Calculated properties

ScZr3Ru4 [Im-3m] was studied in PBEsol, where its resistivity at 300 K of a square wire 8 nm wide equals 22.2 μΩ cm.